r2SCAN+U predicts that MnO$_6$Pd$_2$ (P2/m) has a formation energy per atom of -0.94 eV atom⁻¹. r2SCAN predicts that CdLi$_2$N$_2$Sr (R-3m) has a net magnetization of 0.00 μ_B/atom. r2SCAN+rVV10 gives Br$_7$NbSeSi (C2) a density of 4.11 g/cm³, an E$_{hull}$ (compound itself excluded from the hull) of 31 meV per atom and an E$_{coh}$ of 3.37 eV atom⁻¹. r2SCAN predicts that Na3Co3Ge2O10 (C2/m) has a net magnetization of 0.00 μ_B/atom. r2SCAN+U gives B$_2$BiFeO$_6$ (R-3) a volume of 10.8 Å³/atom. r2SCAN+U gives GaInMnO$_4$ (R3m) a formation energy per atom of -2.04 eV atom⁻¹. HSE06 predicts that Cr$_2$NbO$_8$W (Cm) has a calculated bandgap energy of 1.38 eV. r2SCAN+D4 gives Cl$_3$HO$_2$ (P2$_1$) a formation energy per atom of -0.12 eV atom⁻¹. r2SCAN predicts that Zn3Si2S7 (P1) has a volume of 20.6 Å³/atom. PBE predicts that AuBr$_2$Na (R-3m) has a volume of 35.9 Å³/atom. r2SCAN gives ordered Hf$_{0.5}$Zr$_{0.5}$Fe$_2$ (F-43m) a density of 9.29 g/cm³, an E$_{hull}$ (compound itself excluded from the hull) of 3 meV per atom, an E$_{coh}$ of 5.34 eV atom⁻¹ and a total density of states (TDOS) at E$_F$ of 0.55 per eV per atom. r2SCAN gives Ni$_2$Sn$_2$Y (P4/nmm) a net magnetization of 0.00 μ_B/atom.